Calculated properties

compound; space group; theory; remark; relative energy vs. the R-3m polymorph [meV per atom]
BSe; Fm-3m; HSE06; doubtful: it includes the strain energy of another functional's geometry; 1252
AgAlO2 (silver aluminum oxide); P63/mmc; PBEsol; -; 0.02
Ba2STe; R3m; MS0; -; 57.92
ordered BaSe0.5Te0.5; R3m; PET-OMat-S (machine-learned potential); -; 79.92